{"formula": "monoclinic hafnium oxide", "case": "carbon at an interstitial site (C_{i}), overall spin moment 1 μB when the defect charge is -1, 0 μB when it is -2, metastable arrangement when it is -1", "xc": "DD-r²SCAN", "remark": "one charge is never the lowest (negative U); the host also self-traps holes; such values missed their lab check", "vertical emission energy for recombination of a valence band hole with the defect in charge state -2 [eV]": 2.73, "vertical photoionization energy for hole emission from charge state -1 [eV]": 5.11}